Calculated properties

Crystal, Symmetry, System, Method, Remark, γ_surf [J m⁻²], measured
(1 0 0) In4CuLi surface, I422, t_film = 10.1 Å, MACE-MPA-0 (machine-learned potential), -, 0.48, -
(1 1 0) RuO2 surface, Pa-3, t_film = 5.1 Å, r2SCAN, doubtful: it includes the strain energy of another functional's geometry, 1.97, -
(1 0 0) CaSb2 surface, Cmcm, t_film = 9.1 Å, r2SCAN, doubtful: it includes the strain energy of another functional's geometry, 0.70, -
(1 0 0) epsilon-SnCu3 surface, Pmmn, t_film = 6.3 Å, PBE+D3, doubtful: it includes the strain energy of another functional's geometry, 1.39, -
(1 0 0) NbAs2 surface, C2/m, t_film = 4.1 Å, SevenNet-l3i5 (machine-learned potential), -, 0.77, -
(1 0 0) Ga3AsSb2 surface, Imm2, t_film = 8.6 Å, PET-OMAD-S (machine-learned potential), -, 0.53, -
hcp Ag, P63/mmc, "(11-20) surface, 8.8 Å film", EAM (force field), -, 0.76, Ag (Fm-3m): mean surface energy 1.14 J/m² (crystal-vapor)
(0 0 1) Fe6Mn surface, C2/m, t_film = 7.2 Å, PBEsol, doubtful, 3.79, -
(1 0 0) Sn4CuAu3 surface, C2/m, t_film = 5.4 Å, PW91, doubtful: it includes the strain energy of another functional's geometry, 0.93, -
(11-20) AlYN2 surface, R-3m, t_film = 8.0 Å, LDA, doubtful: it includes the strain energy of another functional's geometry, 2.37, -
(10-10) Al2YN3 surface, P-3m1, t_film = 10.8 Å, BLYP, doubtful: it includes the strain energy of another functional's geometry, 1.99, -
CdZn4S5, R3m, "(11-20) surface, 5.8 Å film", PBEsol, -, 0.48, -
(11-20) RuMo surface, P-6m2, t_film = 8.2 Å, PET-MAD-S 1.6 (machine-learned potential), -, 2.84, -
lithium-intercalated graphite (LiC6), -, "(10-10) face, t_film = 11.2 Å", PBEsol, -, 4.07, -
(0 0 1) InScN2 surface, I41/amd, t_film = 6.8 Å, LAK, doubtful: it includes the strain energy of another functional's geometry, 0.98, -
(1 0 0) Co2CeSi2 surface, I4/mmm, t_film = 3.9 Å, PBE, doubtful: it includes the strain energy of another functional's geometry, 1.86, -
ZrCuInBi, P4/nmm, "(100) surface, 6.3 Å film", PBE, -, 0.86, -
(0 0 1) TiHfSi4 surface, C2/m, t_film = 19.2 Å, r2SCAN, doubtful: it includes the strain energy of another functional's geometry, 1.51, -
RuRhCoAl3, Amm2, "(010) surface, 4.1 Å film", LDA, doubtful: it includes the strain energy of another functional's geometry, 2.66, -
tetragonal BaO2, I4/mmm, "(001) surface, 6.9 Å film", r2SCAN+rVV10, -, 0.46, -
(1 1 0) TaTiC2 surface, P4/mmm, t_film = 8.8 Å, optB88-vdW, doubtful: it includes the strain energy of another functional's geometry, 1.85, -
(0 1 0) BiIn2Ag3O6 surface, C2/m, t_film = 10.2 Å, r2SCAN, doubtful: it includes the strain energy of another functional's geometry, 0.90, -
(11-20) WNbCN surface, P3m1, t_film = 7.4 Å, PET-MAD-S 1.6 (machine-learned potential), -, 3.30, -
(10-10) beta-Nb2N surface, -, t_film = 13.7 Å, PET-OMAD-S (machine-learned potential), -, 2.61, -